First-principles data

crystal & space group & case & functional & remark & result \\
\hline
the gas-phase dissociative ionization e⁻ + W(CO)5(NMe3) → W(CO)4(NMe3)⁺ (rearranged) + CO + 2 e⁻ & - & - & r²SCAN-D4//ωB97X-D3(BJ) & not checked against measurements & minimum energy thermochemically required for the reaction at 0 K 9.13 eV \\
amorphous 2:1:3 indium-gallium-zinc oxide & - & O atom (bonded to 1 In, 1 Ga and 1 Zn; 2.86 Å from the defect) at an O vacancy (charge 0; the missing O was bonded to 1 Ga and 2 Zn; nearest metals Ga at 1.4 Å, Zn at 1.5 Å, Zn at 2.1 Å, Zn at 3.1 Å and In at 3.5 Å) & LAK on r²SCAN geometries & such values missed their lab check; a learned potential made the glass & ¹⁷O NMR quadrupolar coupling parameter C_Q 3.01 MHz \\
amorphous Ga-Zn oxide (Ga:Zn = 2:1) & - & O atom (bonded to 2 Ga and 1 Zn at 1.84 to 1.89 Å), defect-free, quenched sample 8 & HSE06 on r²SCAN geometries & such values missed their lab check; a learned potential made the glass & ¹⁷O NMR quadrupolar coupling parameter C_Q 4.88 MHz \\
amorphous gallium zinc oxide with an atomic Ga:Zn ratio of 1:2 & - & O atom (bonded to 1 Ga and 2 Zn; 3.90 Å from the defect) at interstitial H (charge -1; as a hydroxyl; nearest metals Ga at 2.3 Å, Zn at 2.4 Å, Ga at 2.6 Å, Ga at 2.7 Å and Zn at 2.8 Å) & LAK on r²SCAN geometries & such values missed their lab check; a learned potential made the glass; it may ionize in a larger cell; metals trap two of the electrons, and in HSE06 such forms are almost never as stable as charge +1; the sign means little, as η is near 1 & ¹⁷O NMR quadrupolar coupling parameter C_Q -4.47 MHz \\
reaction of adsorbed RhCl(PF3)2 with adsorbed H to give adsorbed Rh(PF3)2 and adsorbed HCl on Rh(211) pre-covered with 11.2 H atoms per nm² & - & surface cell area 1.78 nm² & rev-vdW-DF2 & this method missed its lab check on clean surfaces' barriers; the clean surface was searched harder than the layer; only an estimate, as no saddle converged; a reactant or product has no intact minimum; the clean surface's value is doubtful & transition-state destabilisation relative to the clean surface, both energies referenced to the gas (positive = less stable) 1.01 eV \\
N substituting for O, with H added, near the a-Al2O3/a-In3GaZn2O8 interface & - & 0.1 Å into the a-In3GaZn2O8 from interface 1 & HISS & one site in one model; a metastable level in HSE06; the glass itself may hold the carrier; includes a wider rearrangement of the stack; the same calculation in HSE06 missed its lab check & defect level (+2/+1) above E_V of a-In3GaZn2O8 2.99 eV \\
bare InP(111)A-(2×2) & - & neutral Si atom on In's site, 1.80 nm² surface cell & HSE06-D3(BJ)//r²SCAN+rVV10 & r2SCAN+rVV10 missed its lab check; may include the trapping of the dopant's carrier & segregation energy from the fifth atomic plane to the topmost plane (negative means favourable) -0.51 eV; energy change on moving the solute from the fifth to the third atomic layer (negative if favourable) -0.36 eV \\
aqueous Si-O scission with H2F3⁻ as the etching species (Si(OSiH3)3-OH cluster for SiO2) & - & explicit solvation by 3 further H2O, 1 mol dm⁻³ etchant, by an associative mechanism & ωB97M-V/C-PCM//B3LYP-D4 & this method missed its lab check & free energy of the pre-reaction complex with respect to the isolated reactants at 25 °C 27.7 kJ mol⁻¹ \\
amorphous SiO2 with 4.1 OH per nm² & - & band of the rock of CH3 bonded to N (mixed with the rock of CH3 bonded to C; the higher in wavenumber of 2 such; 2 modes per cell) at the reacting site before the step (O)2Hf(NEtMe)2* + H2O → (O)2Hf(NEtMe)(OH)* + HNEtMe (earlier: Hf(NEtMe)4 binds at O-H and loses NEtMe as HNEtMe, then the grafted group loses NEtMe as HNEtMe to another O-H), 1.5 nm² cell & r²SCAN+rVV10 & one small patch, and a learned potential made the glass & proportion of the band due to the named motion 34 % \\
the gas-phase ligand exchange TiCpCl3 + AlH3 → TiHCl3 + AlH2Cp & - & - & r²SCAN-D4//ωB97X-D3(BJ) & not checked against measurements; one step's saddle wasn't found in DFT & enthalpy change at 298 K from the separated reactants to the singlet activated complex of step 1 of 2 25.3 kJ mol⁻¹ \\
V_O near the amorphous-Al2O3/ZnO(11-20) interface & - & site in the amorphous Al2O3 film, 3.1 Å off interface 1, CN = 4 (Al) & hybrid DFT (HSE06) & one site in one model; shallow levels aren't counted; a lower structure may be missing & charge state stable throughout the band gap of ZnO 2 e \\
SrTiO3 in the amorphous state & - & reaction Ti-O + H2 → Ti-H + H-O of one molecule with one Ti-O bond, at one 1.98 Å bond of the attacked TiO5 unit, selected for low transition-state energy, the leaving O bound to 3 Ti and 1 Sr at 96°, 107° and 156° from the bond & transition-state theory on r²SCAN+rVV10 & not checked against measurements; a learned potential made the glass; other bonds change too; may be several orders of magnitude too high; the search is unsure in glasses with a metal; reducing the cations instead may be far more favourable; includes the molecule's move from another atom, where it may react more easily; the attacked bond doesn't fully break; no tunnelling or back reaction & decadic logarithm of the rate coefficient in s⁻¹ for a molecule in the site neighbouring the bond at 25 °C 6.7 \\
rutile GeO2 & - & Ag_Ge center, net spin moment: 2 μB for charge -1, 1 μB for charge -2 & hybrid DFT (HSE06) & - & configuration-coordinate difference ΔQ between the q = -1 and q = -2 equilibrium geometries 1.23 amu^½ Å; maximum ionic displacement between the -1 and -2 charge states 0.13 Å \\
monoclinic Ga2O3 & - & Ti_Ga-C_O pair, charge 0, spin 1/2, on the Ga site with 6 O at a mean 2.00 Å and the O site with 3 Ga at a mean 1.87 Å, about Cs symmetry, nucleus: Ga with 3 O at 1.86 to 1.89 Å and 1 C at 1.89 Å, 1.89 Å from the atom with the most spin, mean of 2 alike & hybrid DFT (HSE06) & this charge is never the stable one & ⁶⁹Ga quadrupole coupling constant -31.9 MHz; asymmetry of the EFG tensor 0.51; site spin magnetisation (Voronoi-cell integration) 0.008 electrons; atomic s spin population ρ_s (PAW sphere) -0.006 electrons; p contribution to the site's PAW-sphere spin magnetisation -0.003 electrons; d-orbital spin population in the atom's PAW sphere 0.010 electrons \\
Ru(0001) slab with H adatoms in threefold fcc sites at full monolayer coverage & - & Hf atom (in a molecule with no bond to the surface; bonded to 4 O) of intact adsorbed Hf(OMe)4, coverage = 0.99/nm2 & PBEsol ΔSCF on r²SCAN+rVV10 geometries & its lab check passed, but had no case like this; its calibration, in a metal, may not carry over; the hole is probably overscreened in this small cell; less sure for a transition metal in a compound & Hf 4f7/2 core-level binding energy relative to E_F (calibrated against one experimental peak) 15.78 eV \\
amorphous 1:1:4 indium-gallium-zinc oxide & - & O atom (bonded to 4 Zn; 3.26 Å from the defect) at an O vacancy with one H 2.9 Å away (charge -1; as H on metal; the missing O was bonded to 4 Zn; the metals nearest to the vacant site are Zn at 1.1 Å, Zn at 1.6 Å, Zn at 2.2 Å, Zn at 3.2 Å and Zn at 3.3 Å) & DFT (r2SCAN) & such values missed their lab check; a learned potential made the glass; metals trap two of the electrons, and in HSE06 such forms are almost never as stable as charge +1; includes a lasting rearrangement of the glass & ¹⁷O NMR quadrupolar coupling parameter C_Q -2.16 MHz; asymmetry η_Q of the quadrupole coupling tensor 0.34 \\
unfunctionalized RuAl(110) & - & ordered monolayer of the phosphonic acid C10H6F17O3P (R-PO(OH)2 → RPO3H* + ½ H2, R = 1H,1H,2H,2H-perfluorodecyl) & BEEF-vdW on rev-vdW-DF2 geometries & this kind of calculation missed its lab check; r2SCAN+rVV10's magnetism here may be an artefact & surface density that minimises the energy per adsorbed molecule (2.28, 2.66 and 3.19 compared) 3.19 molecules/nm² \\
a free-standing (101) film of 5 cation layers cut from tetragonal (P42/nmc) Hf0.5Zr0.5O2 & - & indexed on a 3.6 × 3.6 × 5.2 Å cell, Hf and Zr in alternate planes, with 4 HF taken up on each face per 45 Å² cell & r²SCAN+rVV10 & not checked against measurements; it may have no barrier to the lower form; only metastable & relative energy (vs. this slab's lowest-energy structure found) 5 meV per cation \\
H_i near the HfO2/GaAs(110) interface & - & 1.9 Å into the GaAs from interface 2, the lower (110) face of GaAs against HfO2, bonded to 1 As + 1 Ga at charge +1, bonded to 1 Ga at charge -1 & hybrid DFT (HSE06) & one site in one model; a metastable level; includes a wider rearrangement of the stack; not converged with the cell's size; this method missed its lab check; includes rebonding & vertical charge transition level above the GaAs VBM (charge 0 → -1) 1.26 eV; relaxation energy after the vertical transition from charge 0 to -1 1.25 eV; configuration-coordinate difference ΔQ between the 0 and -1 charge states 15.6 amu^½ Å \\
Mg and Hf co-doped wurtzite AlN (8.33% and 8.33% of cation sites, respectively) & - & +1% biaxially strained (0001) film, disorder represented by a single Al40Mg4Hf4N48 SQS, concerted polarization flip through the flat-layered hexagonal structure & DFT (LDA) & the same calculation in r2SCAN+rVV10 missed its lab check; real films switch at far lower fields & forward intrinsic coercive field (maximum-slope estimate from the switching path) 22.8 MV/cm; ideal coercive field from the steepest point of the switching energy profile, backward 22.3 MV/cm \\
pristine tungsten (110) substrate & - & surface W atom (bonded to H and 10 W, and to B of the adsorbate; level with the adsorbate-free surface's top heavy atom; one of 2 alike) beside the adsorbed product of the step B2H6 → H* + B2H5* (B2H6 dissociates at its B-H bond), coverage = 0.88/nm2 & r²SCAN ΔSCF on r²SCAN+rVV10 geometries & its lab check passed, but had no case like this; the product may have lower forms & W 4f7/2 core-level binding energy relative to E_F (calibrated against one experimental peak) 31.18 eV; W 4f7/2 chemical shift referenced to the substrate's own W 4f7/2 line -0.21 eV; initial-state contribution to the W 4f7/2 core-level shift relative to the substrate peak -0.10 eV; screening component of the substrate-referenced tungsten 4f7/2 binding-energy shift -0.11 eV \\
amorphous indium zinc oxide with an atomic In:Zn ratio of 1:5 & - & O atom (bonded to 4 Zn; 3.65 Å from the defect) at an O vacancy (charge +2; the missing O was bonded to 4 Zn; nearest metals Zn at 1.7 Å, Zn at 2.4 Å, Zn at 2.7 Å, Zn at 2.9 Å and In at 3.1 Å) & DFT (r2SCAN) & such values missed their lab check; a learned potential made the glass; includes a lasting rearrangement of the glass; the sign means little, as η is near 1 & ¹⁷O NMR quadrupolar coupling parameter C_Q 1.63 MHz; asymmetry η_Q of the quadrupole coupling tensor 0.91 \\
monolayer α-In2Se3 & - & at +2% biaxial strain, in a form with sixfold metals and the middle anion off-centre, on the polar form's lattice & DFT (r2SCAN) & not checked against measurements & ΔE_tot w.r.t. the polar polymorph 101.47 meV per 5-atom cell \\
the reaction Cu(iPr-amd)* → Cu(CH3CH(CH3)NC(CH3)NC(CH3)CH3)* + H* on Al/Cu-terminated θ-CuAl2(101) & - & iPr-amd: N,N'-diisopropylacetamidinate & rev-vdW-DF2 & this method missed its lab check & activation barrier relative to the adsorbed reactant 1.51 eV; energy of the activated complex relative to the reactant in the gas phase -2.96 eV \\
adsorbate-free wurtzite-structure ZnO(10-10) & - & ordered monolayer of the carboxylic acid C7H5F9O2 (R-COOH → RCOO* + H*, R = 1H,1H,2H,2H-perfluorohexyl, H* on a surface anion) & r²SCAN+rVV10 on rev-vdW-DF2 geometries & this kind of calculation missed its lab check & surface density that minimises the energy per adsorbed molecule (1.99, 2.39 and 2.98 compared) 1.99 molecules/nm² \\
(2×1) Si0.5Ge0.5(100) with one hydrogen atom chemisorbed on each atom of the surface dimers & - & etch step (*Ge)(*Si)(*SiH)Ge(OH) + H2O(g) → (*Ge)(*Si)Ge(OH)2 + *SiH2 (H2O breaking the Ge-Si dimer bond), reactive Ge (initial bond lengths to O, Si, Si, Ge of 1.81, 2.40, 2.48, 2.45 Å), scission of the 2.48 Å bond, 1.22 nm² supercell & transition-state theory on RPBE//r²SCAN+rVV10 & r2SCAN+rVV10 missed its lab check on barriers; one random arrangement of the alloy & log10 of the elementary-step rate per free surface site in s⁻¹ from the gas at p = 1 Torr and T = 25 °C -21.4; log10 of the elementary-step rate per free surface site in s⁻¹ from the gas at p = 1 Torr and T = 250 °C -11.2; log10 of the elementary-step rate per free surface site in s⁻¹ from the gas at p = 1 Torr and T = 600 °C -5.7 \\
MgO & - & Ti_Mg-Na_Mg pair, charge -1, spin 1, about C2v symmetry, nucleus: O with 4 Mg at 2.01 to 2.10 Å, 1 Ti at 2.13 Å and 1 Na at 2.23 Å, 2.13 Å from the atom with the most spin, mean of 2 alike & PBEsol on HSE06 geometries & - & a_iso(¹⁷O) 1.75 MHz; axial component of the ¹⁷O hyperfine tensor, (A∥ − A_iso)/2 -2.28 MHz; ¹⁷O quadrupole coupling constant 0.71 MHz; site spin magnetisation (Voronoi-cell integration) 0.035 electrons \\
Si-doped t-Hf0.25Zr0.75O2 (P42/nmc, 6.25% Si on cation sites) & - & stress-free, Zr23Hf7Si2O64 SQS supercell, one configuration & DFT (LDA) & not checked against measurements & mean optical dielectric constant 5.35 \\
Ni2Al3 & P-3m1 & Br trapped at a vacancy of Ni & RPBE on rescaled r²SCAN geometries & not checked against measurements; the lowest interstitial has a host atom off its site, which may take a high barrier to reach & log₁₀(N_vac/N_host) for a trapped Br fraction of 0.5 at T = 100 °C -17.5; log₁₀(N_vac/N_host) for a trapped Br fraction of 0.5 at T = 400 °C -9.6; log₁₀(N_vac/N_host) for a trapped Br fraction of 0.5 at T = 800 °C -5.9 \\
2×1-reconstructed 3C-SiC(001) surface, otherwise fully H-terminated & - & reaction CH3Cl(g) → CH3* + Cl* (dissociative adsorption) at the two atoms of one dimer (bare Si and bare Si), 1.52 nm² surface cell & RPBE//r²SCAN+rVV10 & r2SCAN+rVV10 missed its lab check on barriers & activation barrier relative to the adsorbed state 0.46 eV; E_TS − E(separated reactants) 0.39 eV; reverse reaction barrier 3.87 eV \\
InGaZnO4 in the amorphous state & - & Ga atom (bonded to 4 O; 3.64 Å from the defect) at an O vacancy holding two H (charge 0; as one H on metal and a hydroxyl; the missing O was bonded to 3 In; nearest metals In at 2.0 Å, In at 2.2 Å, In at 2.3 Å, Zn at 3.0 Å and In at 3.2 Å) & LAK on r²SCAN geometries & such values missed their lab check; a learned potential made the glass; includes a lasting rearrangement of the glass & ⁷¹Ga NMR quadrupolar coupling parameter C_Q 24.1 MHz \\
protonolysis reaction SnH(CH3)3(g) + H2(g) → SnH2(CH3)2(g) + CH4(g) & - & - & ωB97X-D3(BJ) & - & reaction entropy ΔS_r (298 K, 1 bar) 16.3 J/(mol K); zero-point energy difference (products minus reactants) 14.4 kJ mol⁻¹ \\